Calculated properties

| crystal | symmetry | system | method | lattice thermal conductivity within one 100 nm grain (a) [W/(m K)] | lattice thermal conductivity within one 100 nm grain (b) [W/(m K)] | lattice thermal conductivity within one 100 nm grain (c) [W/(m K)] |
|---|---|---|---|---|---|---|
| CrF₆V | R-3 | T = 600 K | r2SCAN+U | 4.7 | 4.7 | 6.5 |
| niobium oxide diiodide | C2 | T = 600 K | r2SCAN+rVV10 | 0.58 | 7.8 | 3.8 |
| O₁₃Sc₂Te₅ | P-1 | T = 300 K | r2SCAN+rVV10 | 2.1 | 1.5 | 1.3 |
| tetragonal thulium pyrogermanate | - | T = 600 K | r2SCAN | 1.9 | 1.9 | 2.3 |
| Gd₂HfO₅ | Pnma | T = 600 K | r2SCAN | 1.8 | 3.5 | 1.8 |
| Ca₂GaGeN | P2₁/m | T = 300 K | r2SCAN | 2.4 | 3.2 | 1.3 |
| Ag₂AlF₅ | Immm | T = 300 K | r2SCAN | 3.4 | 1.8 | 1.1 |
| defect chalcopyrite HgIn₂Te₄ | I-4 | T = 300 K | r2SCAN+rVV10 | 0.97 | 0.97 | 0.85 |
| AgAuS₂ | C2/m | T = 600 K | r2SCAN+rVV10 | 0.51 | 2.5 | 1.4 |
| FeIn2O4 | I41/amd | at 600 K | r2SCAN+U | 3.3 | 3.3 | 3.2 |
| BaBiIO₂ | Cmcm | T = 300 K | r2SCAN | 2.1 | 0.62 | 3.7 |
| B₄CuLi₆O₁₀ | P-1 | T = 300 K | r2SCAN | 3.2 | 2.9 | 3.0 |
| HfMnO₆Sn | P4₂nm | T = 300 K | r2SCAN+U | 8.9 | 8.9 | 6.6 |
| CrS₁₄Si₂Y₆ | P1 | T = 600 K | r2SCAN | 0.90 | 0.87 | 0.84 |
| Co₃O₁₄P₄Sr | P2₁/c | T = 600 K | r2SCAN+U | 1.7 | 1.5 | 1.7 |
| AsGd₂O₈V | I-4m2 | T = 600 K | r2SCAN | 3.0 | 3.0 | 3.8 |
| MgZrN2 | Pnma | at 300 K | r2SCAN | 8.0 | 16 | 6.1 |
| Ba2YAlO5 | P21/c | at 300 K | r2SCAN | 1.5 | 1.8 | 1.4 |
| SSeZr | P3m1 | T = 600 K | r2SCAN+rVV10 | 4.1 | 4.1 | 0.76 |
| AgGeRhS₄ | Imma | T = 300 K | r2SCAN | 2.8 | 3.2 | 2.6 |
| SrSbAsO6 | P312 | at 600 K | r2SCAN | 4.6 | 4.6 | 2.0 |
| BaSr₂Te₃ | P-3m1 | T = 300 K | r2SCAN+rVV10 | 4.9 | 4.9 | 4.7 |
| Ag2B2SeS3 | C2 | at 300 K | r2SCAN | 1.3 | 1.3 | 1.3 |
| Al₂Mg₃N₄ | C2/c | T = 600 K | r2SCAN | 3.8 | 4.2 | 4.4 |